[r2SCAN+rVV10] hydrogen-passivated Si(100)-2×1 surface with one hydrogen atom on each dimer atom, etch step H(g) → H (on the site's neighbour Si), with the surface's Si-Si parted (the first reaction of H• near the Si-Si back bond of (*Si)2(*SiH)SiH; biaxially strained by -2%), A_cell = 1.14 nm²: change in zero-point energy from the separated reactants to the product = 0.18 eV